Simulation summary

## 2L MoSSe (SMoSe–SeMoS, AbA BcB stacking), at +4% biaxial strain, sites lettered from the bottom, anions in capitals
r2SCAN+rVV10 results
remark: not checked against measurements
absolute Γ-point VBM position (referenced to the vacuum above): -5.833 eV
layer 1 contribution to the VBM (layers counted from the bottom): 42 %
layer 2 contribution to the VBM (layers counted from the bottom): 58 %
E_CBM(K) − E_vac (top side): -5.197 eV
projected weight of the lowest-energy conduction band state on layer 1 from the bottom: 100 %
projected weight of the lowest-energy conduction band state on layer 2 from the bottom: 0.00 %

## tin-doped c-BN (F-43m) (Sn on 6.25% of B sites, 5.3×10²¹ Sn atoms per cm³), periodic array of neutral dopants, at the undoped r2SCAN lattice, no spin-orbit coupling
r2SCAN results
remark: the same calculation in HSE06 missed its lab check
calculated doped-minus-undoped band gap difference using the host-like band edges: -0.343 eV